Relaxed structures from a DFT study of these cases:
- an O vacancy with added H near the interface of orthorhombic Hf0.5Zr0.5O2(100) on amorphous SiO2
- an O vacancy near the interface of orthorhombic Hf0.5Zr0.5O2(100) on amorphous SiO2

They can include metastable forms and reference structures, such as a clean host or a free molecule. Learned potentials proposed many of the starting structures, and made any amorphous part.

A periodic cell (HHf25O173Si37Zr25, charge +1), relaxed in r2SCAN:
261
Lattice="11.3069 0 0 0.0483 11.343 0 0 0 25.8547" pbc="T T T"
O 2.867 6.058 0.038
O 9.699 8.008 0.015
O 11.213 10.277 0.093
O 6.721 1.113 0.189
O 0.392 6.833 0.234
O 4.975 7.696 0.225
O 9.305 1.913 0.297
O 7.289 8.88 0.263
O 4.853 4.137 0.401
O 2.478 10.978 0.393
Zr 2.421 1.882 0.944
Zr 9.125 4.161 0.944
Hf 1.12 5.043 0.949
Hf 3.583 9.34 1.048
Zr 4.619 5.883 1.243
Zr 11.295 8.594 1.223
Zr 6.829 10.726 1.279
Hf 5.898 2.812 1.369
Hf 8.219 7.411 1.389
Hf 10.46 0.626 1.451
O 4.241 1.623 1.793
O 10.931 3.741 1.83
O 6.58 6.199 1.838
O 8.791 10.77 1.76
O 1.89 8.479 1.851
O 7.679 3.345 2.436
O 5.308 10.109 2.4
O 0.93 1.104 2.478
O 2.022 3.413 2.461
O 3.132 5.599 2.57
O 8.887 5.63 2.58
O 9.881 7.948 2.568
O 4.174 7.918 2.652
O 11.026 10.25 2.714
O 6.474 1.046 2.76
O 0.669 6.211 2.898
O 5.266 4.063 3.009
O 7.47 8.69 2.973
O 9.783 1.654 3.116
O 3.008 10.742 3.061
Zr 4.588 0.534 3.633
Zr 0.252 2.87 3.616
Zr 7.047 5.136 3.64
Zr 2.424 7.363 3.603
Zr 9.254 9.717 3.731
Hf 7.94 1.838 4.022
Hf 3.412 4.104 3.99
Hf 10.289 6.328 4.016
Hf 5.644 8.612 3.963
Hf 1.249 10.907 3.995
O 3.49 2.015 4.478
O 10.332 4.269 4.52
O 5.811 6.551 4.467
O 1.236 8.809 4.495
O 8.083 11.124 4.539
O 5.062 10.357 5.047
O 0.5 1.304 5.061
O 7.287 3.576 5.062
O 2.753 5.831 5.08
O 9.566 8.109 5.07
O 1.669 3.577 5.238
O 8.459 5.85 5.222
O 6.167 1.315 5.345
O 3.932 8.104 5.266
O 10.708 10.399 5.293
O 4.67 4.268 5.715
O 0.183 6.538 5.715
O 6.958 8.827 5.688
O 2.465 11.1 5.745
O 9.161 2.031 5.771
Zr 2.301 1.824 6.296
Zr 9.102 4.1 6.296
Zr 4.572 6.356 6.271
Zr 0.072 8.647 6.276
Zr 6.848 10.91 6.299
Hf 10.364 0.648 6.624
Hf 1.353 5.148 6.646
Hf 8.118 7.441 6.595
Hf 3.647 9.692 6.625
Hf 5.844 2.897 6.659
O 6.427 6.242 7.11
O 1.924 8.561 7.132
O 4.123 1.756 7.222
O 10.944 3.983 7.178
O 8.679 10.846 7.187
O 0.824 1.146 7.65
O 7.615 3.444 7.72
O 3.131 5.67 7.673
O 9.888 7.97 7.663
O 5.401 10.245 7.691
O 8.783 5.701 7.856
O 4.276 7.991 7.881
O 11.039 10.23 7.851
O 6.513 1.168 7.983
O 1.984 3.407 7.953
O 0.742 6.28 8.347
O 9.763 1.764 8.445
O 5.232 3.973 8.426
O 7.511 8.566 8.35
O 3.053 10.82 8.404
Zr 6.942 5.234 8.912
Zr 2.497 7.433 8.872
Zr 9.216 9.752 8.902
Zr 4.733 0.639 8.984
Zr 0.172 2.901 8.965
Hf 10.205 6.451 9.194
Hf 1.203 10.866 9.169
Hf 7.919 1.932 9.336
Hf 3.424 4.037 9.347
Hf 5.703 8.71 9.302
O 5.685 6.621 9.689
O 1.228 8.794 9.672
O 10.328 4.386 9.849
O 3.507 1.96 10.038
O 8.243 11.273 9.959
O 0.578 1.237 10.204
O 2.732 5.819 10.246
O 9.613 8.179 10.285
O 5.114 10.45 10.314
O 7.298 3.706 10.399
O 8.417 5.997 10.423
O 10.705 10.403 10.391
O 6.175 1.451 10.625
O 1.603 3.541 10.648
O 3.873 8.204 10.578
O 0.048 6.596 11.022
O 7.022 8.937 10.975
O 4.672 4.3 11.05
O 2.224 10.854 11.144
O 9.134 2.203 11.161
Zr 9.03 4.281 11.502
Zr 4.473 6.392 11.453
Zr 0.182 8.701 11.458
Zr 2.155 1.573 11.576
Hf 10.034 0.461 11.697
Zr 6.783 10.959 11.678
Hf 1.21 5.244 11.821
Hf 8.271 7.568 11.873
Hf 5.897 3.014 12.084
O 6.419 6.399 12.151
Hf 3.428 9.551 12.231
O 1.845 8.33 12.405
O 10.86 3.989 12.507
O 8.527 11.045 12.594
O 0.197 1.502 12.789
O 2.989 5.769 12.803
O 3.496 0.905 12.965
O 8.783 5.802 13.027
O 9.983 8.158 12.984
O 11.041 10.35 12.975
O 6.111 1.238 13.142
O 5.233 10.342 13.091
O 7.434 3.796 13.196
O 4.627 7.721 13.192
O 1.888 3.228 13.305
Si 0.241 2.936 13.53
O 4.528 3.364 13.553
Si 6.123 7.24 13.576
O 7.326 8.275 13.58
Si 4.831 0.448 13.791
O 0.786 5.805 13.784
Si 10.321 9.356 14.013
Si 7.777 5.121 14.133
O 2.9 9.865 14.224
Si 2.282 6.018 14.289
Si 3.179 3.43 14.392
O 6.469 6.003 14.613
H 11.082 2.99 14.904
O 2.568 7.341 15.138
O 0.366 9.04 15.053
O 2.904 4.815 15.172
Si 2.15 8.867 15.168
O 9.219 9.655 15.154
O 4.797 0.58 15.421
O 2.907 2.27 15.482
O 8.623 4.842 15.48
O 0.528 0.075 16.252
O 9.348 7.278 16.252
Si 4.147 1.749 16.373
O 5.152 3.034 16.504
Si 9.366 5.7 16.644
Si 9.071 8.843 16.575
Si 0.441 9.849 16.601
O 9.734 1.4 16.814
O 1.947 9.279 16.76
O 10.825 5.031 16.879
Si 11.297 1.232 17.248
O 0.68 2.695 17.225
O 7.582 2.899 17.344
O 7.682 9.125 17.365
O 10.418 9.396 17.391
Si 6.121 3.462 17.724
O 3.683 1.37 17.888
Si 8.826 2.112 17.96
Si 11.177 3.895 17.995
O 6.183 5.05 18.049
O 8.701 5.565 18.095
O 9.858 3.171 18.648
O 0.181 0.647 18.732
Si 6.964 8.868 18.846
O 8.307 0.936 18.912
Si 7.357 5.754 18.948
O 5.598 2.699 19.046
O 0.729 4.512 19.184
O 7.23 7.328 19.174
O 5.367 9.031 19.17
Si 4.254 1.854 19.357
O 1.314 7.058 19.584
O 0.911 9.684 19.669
O 7.669 9.895 19.853
Si 0.182 11.07 20.048
Si 8.474 11.251 20.145
O 4.683 0.546 20.173
Si 1.198 5.587 20.27
O 3.286 2.713 20.351
O 7.477 5.043 20.382
Si 1.532 8.415 20.449
O 9.972 10.788 20.451
O 3.109 8.713 20.593
Si 4.711 8.805 20.665
O 2.646 5.184 20.837
O 0.845 0.497 21.248
O 5.073 4.393 21.187
O 7.863 0.694 21.403
Si 3.545 3.974 21.385
O 5.309 7.469 21.356
O 0.198 5.694 21.544
Si 6.59 4.6 21.662
O 5.114 9.968 21.728
Si 4.652 0.178 21.756
O 0.741 8.217 21.865
O 7.218 3.213 22.178
O 3.192 0.39 22.346
Si 7.171 1.637 22.477
Si 1.642 0.672 22.62
O 5.648 1.117 22.619
Si 0.381 6.839 22.695
O 6.552 5.74 22.819
Si 5.55 7.019 22.896
O 3.305 3.746 22.981
O 1.378 2.156 23.199
O 1.647 6.543 23.635
O 4.159 6.711 23.64
O 10.38 6.824 23.641
O 1.214 10.925 23.725
O 8.053 1.434 23.819
O 6.261 8.208 23.762
Si 2.504 2.909 24.127
Si 2.857 7.053 24.583
O 3.33 1.805 24.957
O 2.748 8.571 25.128
Si 10.206 6.484 25.237
Si 5.92 8.71 25.243
Si 7.919 1.945 25.315
Si 1.148 11.115 25.307
O 1.866 3.637 25.489
O 10.701 4.848 25.521
O 5.249 10.142 25.612
O 7.432 3.45 25.659
O 0.59 1.246 25.807
O 8.648 5.931 25.796

A periodic cell (HHf25O173Si37Zr25, charge -1), relaxed in r2SCAN:
261
Lattice="11.3069 0 0 0.0483 11.343 0 0 0 25.8547" pbc="T T T"
O 11.182 10.251 0.033
O 6.73 1.042 0.13
O 2.863 5.984 0.133
O 9.302 1.845 0.248
O 4.93 7.643 0.234
O 0.345 6.764 0.281
O 7.256 8.831 0.254
O 4.884 4.109 0.38
O 2.441 10.906 0.374
Zr 9.1 4.096 0.937
Zr 2.408 1.832 0.959
Hf 1.086 4.962 0.954
Hf 3.545 9.283 1.064
Zr 11.283 8.581 1.183
Hf 5.908 2.762 1.339
Zr 4.629 5.821 1.293
Zr 6.824 10.686 1.28
Hf 10.454 0.598 1.441
Hf 8.221 7.38 1.39
O 8.789 10.73 1.734
O 4.244 1.59 1.769
O 10.904 3.668 1.82
O 6.583 6.187 1.84
O 1.85 8.43 1.868
O 7.673 3.311 2.409
O 2.013 3.404 2.435
O 5.304 10.08 2.407
O 0.924 1.083 2.467
O 9.895 7.919 2.547
O 3.178 5.58 2.648
O 8.882 5.599 2.577
O 6.473 1.019 2.732
O 4.144 7.914 2.668
O 11.027 10.225 2.688
O 0.677 6.123 2.918
O 5.271 4.033 2.981
O 7.471 8.666 2.958
O 2.996 10.723 3.036
O 9.769 1.613 3.102
Zr 4.585 0.51 3.629
Zr 0.247 2.851 3.628
Zr 2.409 7.33 3.634
Zr 7.046 5.117 3.652
Zr 9.256 9.693 3.732
Hf 7.934 1.811 4.027
Hf 3.419 4.083 4.026
Hf 10.29 6.3 4.021
Hf 5.639 8.594 3.974
Hf 1.242 10.883 3.999
O 3.479 1.992 4.452
O 10.318 4.239 4.51
O 5.811 6.532 4.457
O 1.231 8.796 4.496
O 8.07 11.099 4.515
O 0.49 1.29 5.049
O 5.048 10.345 5.041
O 7.281 3.56 5.054
O 2.742 5.819 5.121
O 9.558 8.094 5.055
O 1.666 3.564 5.234
O 8.46 5.832 5.226
O 6.166 1.303 5.332
O 3.935 8.089 5.276
O 10.706 10.387 5.287
O 4.672 4.259 5.711
O 0.176 6.529 5.71
O 6.949 8.816 5.675
O 2.457 11.09 5.73
O 9.152 2.016 5.759
Zr 2.29 1.815 6.309
Zr 9.091 4.088 6.317
Zr 4.563 6.355 6.307
Zr 0.06 8.641 6.299
Zr 6.834 10.902 6.312
Hf 10.355 0.642 6.643
Hf 8.108 7.436 6.612
Hf 3.635 9.691 6.642
Hf 5.843 2.886 6.683
Hf 1.353 5.149 6.676
O 6.42 6.236 7.111
O 1.915 8.559 7.13
O 4.115 1.751 7.191
O 10.934 3.987 7.17
O 8.673 10.837 7.156
O 0.821 1.15 7.647
O 9.879 7.968 7.649
O 7.612 3.447 7.728
O 3.131 5.679 7.698
O 5.388 10.252 7.681
O 1.976 3.419 7.947
O 8.768 5.704 7.865
O 4.266 7.997 7.886
O 11.026 10.245 7.866
O 6.492 1.19 7.979
O 0.736 6.289 8.347
O 7.496 8.57 8.332
O 9.748 1.764 8.428
O 5.223 3.969 8.43
O 3.036 10.824 8.403
Zr 2.49 7.454 8.914
Zr 9.187 9.771 8.924
Zr 4.715 0.673 9.014
Zr 0.169 2.911 8.983
Zr 6.936 5.237 8.954
Hf 10.198 6.45 9.211
Hf 1.199 10.877 9.21
Hf 5.688 8.736 9.322
Hf 7.912 1.939 9.368
Hf 3.41 4.053 9.386
O 5.692 6.636 9.697
O 1.194 8.812 9.664
O 10.313 4.383 9.839
O 8.141 11.262 9.879
O 3.478 1.99 10.003
O 0.552 1.258 10.202
O 9.601 8.186 10.249
O 2.716 5.848 10.268
O 5.127 10.491 10.295
O 7.3 3.728 10.435
O 8.421 5.997 10.44
O 10.671 10.435 10.419
O 6.159 1.495 10.647
O 1.588 3.574 10.639
O 3.881 8.241 10.564
O 11.317 6.581 11.035
O 7.016 8.968 10.96
O 9.147 2.207 11.141
O 4.655 4.324 11.063
O 2.205 10.9 11.179
Zr 4.433 6.442 11.476
Zr 0.142 8.71 11.479
Zr 2.105 1.663 11.639
Zr 9.08 4.282 11.554
Zr 6.777 10.998 11.693
Hf 10.142 0.523 11.768
Hf 1.169 5.257 11.925
Hf 8.243 7.586 11.865
Hf 5.918 3.089 12.13
O 6.377 6.406 12.177
O 1.847 8.312 12.312
Hf 3.349 9.604 12.345
O 8.522 11.173 12.542
O 10.841 3.973 12.582
O 0.285 1.625 12.74
O 2.99 5.839 12.842
O 9.894 8.249 12.905
O 3.505 1.016 12.98
O 8.785 5.859 13.043
O 11.023 10.379 13.014
O 5.2 10.42 13.128
O 6.121 1.31 13.159
O 4.612 7.778 13.217
O 1.935 3.308 13.295
O 7.474 3.843 13.257
O 4.581 3.497 13.61
Si 6.105 7.274 13.591
O 7.291 8.324 13.55
Si 4.828 0.544 13.802
Si 0.253 2.998 13.829
O 0.795 6.054 13.758
Si 10.354 9.323 14.06
Si 7.818 5.188 14.182
O 2.697 9.932 14.221
Si 2.279 6.216 14.333
Si 3.187 3.593 14.387
O 6.496 6.063 14.647
H 0.255 4.142 14.777
O 0.306 8.74 14.873
O 2.892 4.971 15.182
O 2.561 7.517 15.232
Si 1.873 8.993 15.234
O 9.197 9.628 15.151
O 4.794 0.707 15.431
O 2.926 2.428 15.489
O 8.68 4.969 15.534
Si 11.107 1.768 15.807
O 0.257 0.204 15.931
O 9.521 1.766 16.28
Si 4.14 1.874 16.381
O 9.467 7.352 16.451
O 5.125 3.163 16.598
Si 9.184 8.943 16.633
Si 9.426 5.767 16.748
O 1.757 9.591 16.764
O 0.584 2.663 16.971
O 10.86 5.075 17.027
Si 0.475 10.513 17.165
O 7.554 3.013 17.41
O 7.746 9.139 17.41
O 10.407 9.652 17.443
Si 8.852 2.128 17.702
Si 6.106 3.537 17.827
O 3.679 1.424 17.881
Si 11.213 3.765 17.935
O 6.161 5.112 18.235
O 8.698 5.537 18.165
O 0.655 0.075 18.502
O 8.424 0.796 18.512
O 9.901 3.019 18.564
Si 7.078 8.9 18.89
O 5.611 2.674 19.106
Si 7.404 5.796 19.061
O 0.801 4.238 19.195
O 5.461 8.983 19.177
O 7.384 7.379 19.315
Si 4.265 1.813 19.357
O 1.268 6.829 19.618
Si 8.52 0.043 19.934
O 0.686 9.359 19.946
O 7.742 9.999 19.875
Si 0.325 10.916 19.992
O 4.658 0.456 20.116
Si 1.186 5.349 20.283
O 10.08 11.066 20.326
O 3.334 2.63 20.422
O 3.115 8.576 20.431
O 7.526 5.079 20.501
Si 1.556 8.155 20.509
Si 4.712 8.709 20.609
O 2.651 5.071 20.888
O 1.061 0.394 21.126
O 7.969 1.01 21.093
O 5.103 4.375 21.214
Si 3.595 3.899 21.433
O 5.269 7.383 21.358
O 0.201 5.431 21.587
Si 4.694 0.098 21.7
Si 6.6 4.612 21.738
O 5.06 9.87 21.689
O 0.983 7.887 22.007
O 7.205 3.241 22.309
O 3.299 0.375 22.412
Si 7.259 1.639 22.373
O 5.79 0.983 22.49
Si 1.724 0.622 22.566
Si 0.436 6.546 22.761
O 6.51 5.735 22.905
Si 5.484 6.991 22.918
O 3.385 3.672 23.032
O 1.424 2.108 23.139
O 4.087 6.67 23.645
O 10.393 6.686 23.64
O 8.101 1.343 23.736
O 1.229 10.904 23.676
O 1.617 6.197 23.796
O 6.176 8.204 23.761
Si 2.519 2.84 24.132
Si 2.807 6.928 24.643
O 3.319 1.728 24.97
O 2.647 8.456 25.146
Si 7.928 1.867 25.241
Si 10.19 6.414 25.247
Si 5.871 8.667 25.262
Si 1.133 11.083 25.265
O 1.863 3.571 25.48
O 10.684 4.772 25.52
O 7.442 3.373 25.603
O 5.196 10.092 25.633
O 0.588 1.21 25.784
O 8.637 5.875 25.805
O 9.681 7.96 25.831

A periodic cell (HHf25O173Si37Zr25, net moment 1 μB), relaxed in r2SCAN:
261
Lattice="11.3069 0 0 0.0483 11.343 0 0 0 25.8547" pbc="T T T"
O 11.181 10.265 0.034
O 6.735 1.052 0.121
O 2.868 5.996 0.144
O 4.936 7.649 0.233
O 9.306 1.857 0.252
O 0.344 6.772 0.289
O 7.26 8.841 0.257
O 4.89 4.121 0.379
O 2.443 10.913 0.376
Zr 9.101 4.105 0.931
Hf 1.087 4.968 0.942
Zr 2.411 1.841 0.959
Hf 3.547 9.283 1.046
Zr 11.28 8.594 1.182
Hf 5.912 2.769 1.33
Zr 4.632 5.829 1.296
Zr 6.821 10.697 1.271
Hf 10.454 0.608 1.439
Hf 8.223 7.389 1.389
O 8.786 10.74 1.738
O 4.246 1.603 1.775
O 10.905 3.68 1.82
O 6.584 6.199 1.844
O 1.849 8.444 1.868
O 7.671 3.323 2.406
O 2.014 3.413 2.439
O 5.299 10.093 2.4
O 0.92 1.095 2.471
O 9.893 7.93 2.548
O 8.883 5.607 2.577
O 6.476 1.028 2.729
O 3.18 5.591 2.657
O 4.143 7.924 2.661
O 11.025 10.235 2.689
O 0.678 6.135 2.925
O 5.269 4.042 2.983
O 7.468 8.676 2.962
O 9.768 1.625 3.106
O 2.991 10.742 3.05
Zr 4.582 0.523 3.623
Zr 0.244 2.862 3.623
Zr 7.04 5.126 3.645
Zr 2.403 7.34 3.623
Zr 9.248 9.706 3.723
Hf 7.932 1.821 4.019
Hf 3.415 4.09 4.024
Hf 10.287 6.309 4.014
Hf 5.633 8.605 3.963
Hf 1.236 10.896 3.996
O 3.474 2 4.465
O 10.312 4.248 4.513
O 5.802 6.542 4.46
O 1.224 8.806 4.499
O 8.066 11.11 4.521
O 5.041 10.354 5.036
O 0.483 1.301 5.057
O 7.277 3.567 5.052
O 2.733 5.829 5.126
O 9.552 8.104 5.054
O 1.661 3.573 5.243
O 8.45 5.843 5.222
O 6.155 1.312 5.333
O 3.925 8.101 5.272
O 10.694 10.399 5.287
O 4.668 4.27 5.716
O 0.164 6.535 5.719
O 6.941 8.829 5.675
O 2.44 11.101 5.744
O 9.145 2.025 5.765
Zr 2.278 1.823 6.307
Zr 9.085 4.098 6.306
Zr 4.549 6.365 6.294
Zr 0.053 8.65 6.286
Zr 6.826 10.908 6.3
Hf 10.349 0.652 6.636
Hf 8.101 7.445 6.596
Hf 3.624 9.699 6.628
Hf 5.836 2.894 6.673
Hf 1.344 5.157 6.673
O 6.405 6.253 7.112
O 1.906 8.564 7.131
O 4.103 1.765 7.204
O 10.929 3.99 7.171
O 8.661 10.857 7.17
O 9.865 7.984 7.648
O 0.806 1.163 7.663
O 7.599 3.457 7.724
O 3.124 5.682 7.709
O 5.37 10.265 7.669
O 8.755 5.717 7.852
O 4.254 8.008 7.885
O 11.021 10.251 7.862
O 6.491 1.189 7.984
O 1.963 3.424 7.97
O 7.486 8.59 8.332
O 9.741 1.775 8.442
O 5.209 3.969 8.436
O 0.726 6.301 8.352
O 3.022 10.836 8.412
Zr 6.914 5.251 8.929
Zr 2.478 7.473 8.902
Zr 9.183 9.782 8.91
Zr 4.704 0.677 8.993
Zr 0.145 2.921 8.984
Hf 10.181 6.465 9.189
Hf 1.181 10.891 9.206
Hf 5.679 8.739 9.306
Hf 7.898 1.955 9.36
Hf 3.397 4.07 9.381
O 5.67 6.642 9.698
O 1.188 8.828 9.667
O 10.273 4.396 9.807
O 8.191 11.295 9.94
O 3.466 1.979 10.055
O 0.548 1.272 10.238
O 2.706 5.866 10.276
O 9.582 8.199 10.25
O 5.138 10.498 10.264
O 7.274 3.742 10.422
O 8.389 6.02 10.422
O 10.662 10.441 10.406
O 6.146 1.503 10.638
O 3.866 8.251 10.578
O 1.598 3.592 10.674
O 11.293 6.598 11.02
O 6.998 8.976 10.962
O 4.642 4.339 11.063
O 9.118 2.235 11.158
O 2.195 10.89 11.2
Zr 9.028 4.319 11.508
Zr 4.432 6.45 11.476
Zr 0.111 8.719 11.462
Zr 2.113 1.629 11.616
Hf 10.016 0.49 11.749
Zr 6.728 10.999 11.682
Hf 1.204 5.319 11.874
Hf 8.223 7.601 11.864
Hf 5.889 3.086 12.116
O 6.369 6.421 12.179
O 1.801 8.252 12.321
O 10.878 4.041 12.436
Hf 3.309 9.546 12.369
O 8.46 11.143 12.592
O 0.114 1.598 12.845
O 2.99 5.834 12.87
O 9.884 8.229 12.91
O 3.433 1.012 13.031
O 8.769 5.845 13.03
O 10.997 10.366 12.99
O 6.064 1.302 13.142
O 5.146 10.416 13.096
O 4.597 7.783 13.221
O 7.435 3.843 13.25
O 1.839 3.304 13.379
Si 0.181 3.042 13.602
O 4.509 3.457 13.578
Si 6.092 7.283 13.598
O 7.279 8.33 13.56
Si 4.785 0.526 13.802
O 0.78 5.871 13.819
Si 10.35 9.31 14.054
Si 7.792 5.186 14.172
O 2.688 9.873 14.251
Si 3.161 3.533 14.424
Si 2.265 6.137 14.362
O 6.474 6.063 14.643
H 10.808 3.648 14.773
O 0.298 8.723 14.872
O 2.887 4.906 15.223
O 2.529 7.447 15.244
O 9.208 9.635 15.154
Si 1.864 8.928 15.258
O 4.798 0.655 15.432
O 2.935 2.365 15.52
O 8.658 4.972 15.523
O 0.399 0.158 15.983
Si 11.284 1.711 15.976
O 9.675 1.75 16.295
Si 4.173 1.823 16.396
O 9.477 7.343 16.438
O 5.17 3.108 16.577
Si 9.189 8.934 16.629
Si 9.432 5.758 16.728
O 1.766 9.481 16.807
O 10.87 5.031 16.948
O 0.709 2.693 17.052
Si 0.518 10.435 17.219
O 7.612 2.955 17.349
O 7.753 9.138 17.398
O 10.416 9.633 17.448
Si 8.918 2.104 17.694
Si 6.167 3.488 17.796
O 3.722 1.389 17.898
Si 11.24 3.803 17.958
O 6.229 5.064 18.193
O 8.757 5.52 18.168
O 0.675 0.045 18.522
O 8.498 0.773 18.5
O 9.945 3.016 18.559
Si 7.098 8.892 18.885
Si 7.441 5.775 19.044
O 5.676 2.639 19.085
O 0.802 4.308 19.204
O 5.489 8.998 19.194
O 7.39 7.36 19.273
Si 4.319 1.799 19.368
O 1.335 6.861 19.648
Si 8.55 0.034 19.939
O 7.796 9.978 19.862
O 0.69 9.36 19.978
Si 0.347 10.92 20.028
O 4.702 0.45 20.142
Si 1.22 5.387 20.312
O 3.382 2.632 20.411
O 10.107 11.091 20.366
O 7.558 5.079 20.491
Si 1.597 8.185 20.547
O 3.144 8.643 20.462
Si 4.746 8.731 20.631
O 2.674 5.06 20.909
O 1.104 0.409 21.131
O 7.959 1.006 21.073
O 5.138 4.373 21.195
Si 3.634 3.894 21.435
O 5.278 7.386 21.361
O 0.218 5.466 21.596
Si 4.732 0.101 21.728
Si 6.631 4.614 21.73
O 5.123 9.878 21.717
O 1.029 7.908 22.044
O 7.244 3.247 22.299
O 3.329 0.364 22.432
Si 7.284 1.646 22.371
O 5.811 1.006 22.515
Si 1.757 0.629 22.579
Si 0.454 6.568 22.78
O 6.53 5.734 22.897
Si 5.499 6.987 22.92
O 3.436 3.665 23.035
O 1.461 2.12 23.14
O 4.101 6.665 23.649
O 10.405 6.711 23.646
O 8.131 1.349 23.732
O 1.238 10.915 23.679
O 1.627 6.189 23.813
O 6.194 8.196 23.765
Si 2.554 2.85 24.136
Si 2.822 6.928 24.645
O 3.341 1.736 24.984
O 2.657 8.459 25.141
Si 7.938 1.875 25.234
Si 10.192 6.426 25.249
Si 5.879 8.671 25.259
Si 1.135 11.095 25.267
O 1.881 3.582 25.478
O 10.686 4.781 25.515
O 7.448 3.381 25.595
O 5.2 10.097 25.624
O 0.593 1.223 25.786
O 8.639 5.886 25.806
O 9.682 7.972 25.833
